Computed values

We ran r2SCAN on the (01-12) face of CoFe6 in R-3m and found that its work function is 3.79 eV.

We ran r2SCAN+rVV10 on the (20-21) surface of MoSn2 in P6222 and found that its work function is 4.42 eV.

We ran r2SCAN on the (100) face of Sc2SiTe in I41/amd and found that its work function is 4.21 eV.

We ran PBEsol on the (102) face of ZnCo2Si in P4/mmm (non-spin-polarized) and found that its work function is 5.08 eV.